r2SCAN gives the (110) surface of L12 TiCo3 in Pm-3m (ending in half a plane of Co over TiCo) an outer atoms move out from slab middle (Co) of -0.27 Å.

r2SCAN gives the (100) surface of orthorhombic CaGa2O4 (monocalcium gallate) in Pna2_1 (terminated by O (out of 3 O), with 2 O (out of 3 O) and CaO beneath) an outer atoms move out from slab middle (O) of -1.05 Å.

r2SCAN predicts that the (0001) surface of rhombohedral Sn4P3 (tetratin triphosphide) in R-3m (Sn-terminated, with P beneath) has an outer atoms move out from slab middle (Sn) of 0.08 Å.

r²SCAN+rVV10 gives the (110) surface of triclinic C10H10N8Ni in P-1 (H-terminated, with half a plane of C6H4N6, C, HN, C, H, Ni, H, N, CHN, H, CH, C3HN2, C3HN2, CH, H, CHN, N, H, Ni, H, C, HN, C, H, C6H4N6, H, C and N beneath) an outer atoms move out from slab middle (H) of -0.30 Å.

r2SCAN gives the (10-11) surface of Ta2AlC MAX phase (terminated by half a plane of C, with Al beneath) an outer atoms move out from slab middle (C) of -0.14 Å.

r2SCAN gives the (101) surface of tetragonal LiGdCl4 in I4_1/a (Cl-terminated, with Li beneath) an outer atoms move out from slab middle (Cl) of 0.00 Å.

r2SCAN predicts that the (10-10) surface of KAsF6 in R-3m (ending in F (out of 3 F) over 2 F (out of 3 F) and KAs) has an outer atoms move out from slab middle (F) of 0.01 Å.

r2SCAN gives the (011) surface of Ti3CN2 in Immm (ending in half a plane of Ti over N, Ti and C) an outer atoms move out from slab middle (Ti) of -0.18 Å.

r2SCAN gives the (110) surface of V3Al2C in P4132 (ending in 2 V over 2 Al) an outer atoms move out from slab middle (V) of -0.22 Å.

r²SCAN+rVV10 gives the (010) surface of monoclinic Ba2ErCl7 in P2_1/c (Cl-terminated, with Ba beneath) an outer atoms move out from slab middle (Cl) of -0.07 Å.

r²SCAN+rVV10 gives the (10-1) surface of monoclinic VSe4 in C2/c (Se-terminated, with 2 Se and Se beneath) an outer atoms move out from slab middle (Se) of -0.01 Å.

r²SCAN+rVV10 predicts that the (100) surface of monoclinic BaTe2F10 in C2/c (F-terminated, with F and Te beneath) has an outer atoms move out from slab middle (F) of 0.01 Å.

r2SCAN gives the (111) surface of antiperovskite Ti3InC in Pm-3m (terminated by half a plane of C, with Ti3In beneath) an outer atoms move out from slab middle (C) of -0.32 Å.

r²SCAN+rVV10 gives the (001) surface of RbSb2 in C2/m (ending in Sb over Rb) an outer atoms move out from slab middle (Sb) of 0.11 Å.

r2SCAN predicts that the (100) surface of monoclinic SrVN2 in P2_1/c (Sr-terminated, with N beneath) has an outer atoms move out from slab middle (Sr) of -0.09 Å.

r2SCAN predicts that the (111) surface of cubic VRh3 in Pm-3m (VRh3-terminated, with VRh3 beneath) has an outer atoms move out from slab middle (V) of -0.19 Å and an outer atoms move out from slab middle (Rh) of -0.04 Å.